{"formula": "bare W(110) slab", "case": "reaction Mo(CO)6 → Mo(CO)6* (between the inhibitors) at a full inhibitor layer of butyl(dimethylamino)dimethylsilane (bound by SiMe2(nBu)(NMe2) → SiC8H20N* + ½ H2; 2.0 per nm²), surface cell area 1.48 nm²", "xc": "optB88-vdW//r2SCAN+rVV10", "remark": "not checked against measurements; the inhibitors move aside, over an unknown barrier", "energy change of reaction from isolated reactants to adsorbed products [eV]": -2.93}
{"formula": "the reaction SiH3SiH2* → SiH3* + SiH2* on Si-terminated Mo5Si3(110)", "xc": "r2SCAN+rVV10//rev-vdW-DF2", "remark": "not checked against measurements", "ΔE of reaction with adsorbates at infinite separation [eV]": -0.70}
{"formula": "hydrogenated amorphous silicon carbonitride (SiCN:H) with 39% H (modelled as Si36N22C28H54)", "case": "reaction Si-H + H2 → Si-H + H2 of one molecule with one Si-H bond, lowest found in a search over such bonds", "xc": "r2SCAN+rVV10", "remark": "this method missed its lab check on reaction energies; the glass is a bond-switching model; an exchange, so it measures only a rearrangement of the glass", "reaction energy E_rxn (w.r.t. the isolated molecule and bare glass, by-product outgassed, negative if downhill) [eV]": -0.41}
{"formula": "OH-terminated amorphous HfO2 (6.7 OH nm⁻²)", "case": "reaction [C2H3O2]* + HfCp2Me2 → Me* + [C2H3O2]Hf(C5H5)2Me* (HfCp2Me2 = bis(cyclopentadienyl)dimethylhafnium) at a full inhibitor layer of acetic acid (bound by AcOH + OH* → C2H3O2* + H2O; 6.7 per nm²), surface cell area 1.19 nm²", "xc": "optB88-vdW//r2SCAN+rVV10", "remark": "not checked against measurements; one patch of a glass that a learned potential made", "energy change of reaction from isolated reactants to adsorbed products [eV]": 0.72}
{"formula": "bare TiN(100) surface", "case": "reaction [C6H6N]* + SiH2I2 → I* + [C6H6N]SiH2I* at a full inhibitor layer of aniline (bound by aniline → C6H6N* + ½ H2; 4.5 per nm²), less one molecule per cell,, surface cell area 1.78 nm²", "xc": "r2SCAN+rVV10", "remark": "not checked against measurements; a product has no bond to the surface, and might desorb; other bonds change too", "energy change of reaction from isolated reactants to adsorbed products [eV]": -0.45}
{"formula": "surface step CH3NC(CH3)NCH* + O* → CH3NC(CH3)NC* + OH* on the (111) face of rhodium", "xc": "RPBE//rev-vdW-DF2", "remark": "not checked against measurements", "ΔE of reaction with adsorbates at infinite separation [eV]": -0.08}
{"formula": "NH(ads) + O(ads) → OH(ads) + N(ads) on Ni/Si-terminated NiSi(111)", "xc": "r2SCAN+rVV10//rev-vdW-DF2", "remark": "not checked against measurements", "ΔE of reaction with adsorbates at infinite separation [eV]": 0.74}
{"formula": "bare Ru(0001) slab", "case": "reaction [C4H4S]* + Ru(tmm)(CO)3 → [C4H4S]Ru(tmm)(CO)2* + CO (Ru(tmm)(CO)3 = tricarbonyl(trimethylenemethane)ruthenium) at a full inhibitor layer of thiophene (bound by thiophene → C4H4S*; 2.5 per nm²), surface cell area 1.57 nm²", "xc": "rev-vdW-DF2//r2SCAN+rVV10", "remark": "not checked against measurements", "energy change of reaction from isolated reactants to adsorbed products [eV]": -1.35}
{"formula": "model native oxide of Cu: Cu2O(100), bridging OH coverage 5.6 per nm²", "case": "reaction Hf(NMe2)4 → Hf(NMe2)3* + NMe2* (Hf(NMe2)4 = tetrakis(dimethylamido)hafnium) at a full inhibitor layer of 3-hexyne (bound by hexyne + H* → C6H11*; 2.8 per nm²), surface cell area 1.43 nm²", "xc": "optB88-vdW//r2SCAN+rVV10", "remark": "not checked against measurements; a product has no bond to the surface, and might desorb; a surface atom is drawn up, over an unknown barrier", "energy change of reaction from isolated reactants to adsorbed products [eV]": 0.43}
{"formula": "glassy AlN", "case": "reaction Al-N + HF → Al-F + H-N of one molecule with one Al-N bond, one 2.04 Å bond, chosen for its low-lying saddle point, between the attacked Al (bonded to 4 N) and the leaving N (bonded to 4 Al, at 87°, 114° and 116° to the bond)", "xc": "r2SCAN on r2SCAN+rVV10 geometries", "remark": "the same calculation in r2SCAN+rVV10 missed its lab check on reaction energies; a learned potential made the glass; the search is unsure in glasses with a metal; the molecule falls apart with no barrier", "ΔE_rxn (vs. free molecule + empty glass, negative = favourable) [eV]": -1.66}
{"formula": "2×1-reconstructed Si(100) with both atoms of each dimer terminated by one H apiece", "case": "reaction BuSH → SBu* + H* (by S-H scission, opening one of the surface's Si-Si bonds; BuSH = butanethiol), surface cell area 1.18 nm²", "xc": "ωB97M-V//r2SCAN+rVV10", "remark": "not checked against measurements", "energy change of reaction from isolated reactants to adsorbed products [eV]": -0.95}
{"formula": "Mo(CH3)F4(ads) → MoF4(ads) + CH3(ads) on Mo(110)", "xc": "r2SCAN+rVV10//rev-vdW-DF2", "remark": "this method puts whole depositions too far uphill", "ΔE of reaction with adsorbates at infinite separation [eV]": -0.96}